Calculated properties

cobalt protactinium zirconium sulfide (CoPa2ZrS5) in No. 36 was studied in HSE06 hybrid DFT, where its sizes of the largest moments within atomic spheres (Co) equals 1.35 μB, its sizes of the largest moments within atomic spheres (Pa) equals 0.91 μB and its sizes of the largest moments within atomic spheres (Zr) equals 0.19 μB.

Within HSE06 hybrid DFT, Co4B6O13 in I-43m is found to have a sizes of the largest moments within atomic spheres (Co) of 2.53 μB.